Simulation summary

## MgCu2GeTe4 (space group I-42m), Pd substitutional on Cu, 1 in 8
SevenNet-0 (machine-learned potential) results
substitution energy: -0.34 eV

## Cd3Zn3SSe5 (space group P3m1), Ga substitutional on Cd (site 3 of 3), 1 in 9
DFT (PBEsol) results
substitution energy: 0.67 eV

## TaW5Mo3 (space group P-1), Hf substitutional on Ta, 1 in 4
r²SCAN+SOC results
remark: doubtful: it includes the strain energy of another functional's geometry
substitution energy: 0.38 eV

## Sc2Zn2O5 (space group R3m), Hf substitutional on Sc (5-fold site), 1 in 8
HSE06 hybrid DFT results
remark: doubtful: it includes the strain energy of another functional's geometry
substitution energy: 1.70 eV

## Ge6SSeTe4 (space group Pm), Ga substitutional on Ge (next to 1 S and 5 Te), 1 in 24
DFT-LDA results
remark: doubtful: it includes the strain energy of another functional's geometry
substitution energy: -0.14 eV

## RbBr4 (space group P1), Na substituting for Rb (9-fold site), 1 in 6
PET-OMat-S (machine-learned potential) results
substitution energy: 0.80 eV

## P2WO8 (space group C2/m), As substituting for P (site 2 of 2), 1 in 8
DFT-LDA results
remark: doubtful: it includes the strain energy of another functional's geometry
substitution energy: 4.33 eV

## Mo2Ir3Rh3 (space group P-6m2), Fe substitutional on Ir, 1 in 9
r²SCAN+rVV10 results
substitution energy: 0.63 eV

## L10 VIr (space group P4/mmm), Al substitutional on vanadium, 1 in 16
DFT (PBEsol) results
substitution energy: -0.51 eV

## IrSn2 (space group Fm-3m), Li substitutional on Sn, 1 in 16
rev-vdW-DF2 results
remark: doubtful: it includes the strain energy of another functional's geometry
substitution energy: 0.03 eV

## LuVO4 (space group Cmcm), Ti substitutional on vanadium, 1 in 6
HSE06 hybrid DFT results
remark: doubtful: it includes the strain energy of another functional's geometry
substitution energy: 1.84 eV

## NbRh (space group P4/mmm), Ag substitutional on Rh, 1 in 16
N12 results
remark: doubtful: it includes the strain energy of another functional's geometry
substitution energy: 1.42 eV